First-principles data

The etch step (*O)3SiF + CF2(g) → (*O)2SiF-CF2-*O (CF2 inserting into the Si-O back bond) on amorphous SiO<sub>2</sub> with a surface OH density of 4.1 nm⁻² (pre-reaction Si–F 1.58 Å, Si–O 1.60/1.61/1.63 Å at the reacting Si, 1.60 Å bond cleaved, 1.45 nm² in-plane cell) was studied in r2SCAN+rVV10 (remark: one patch of a glass that a learned potential made; one site of one small amorphous model; the reference surface relaxed to a lower form; the surface is metastable, as it has a lower form), where its zero-point vibrational energy (ZPVE) correction to the barrier height from the adsorbed state equals 0.03 eV, its zero-point energy difference, transition state minus isolated reactants equals 0.08 eV, its zero-point energy term in the adsorption energy of the pre-reaction complex equals 0.04 eV and its ΔZPE of reaction, from isolated reactants to product equals 0.11 eV.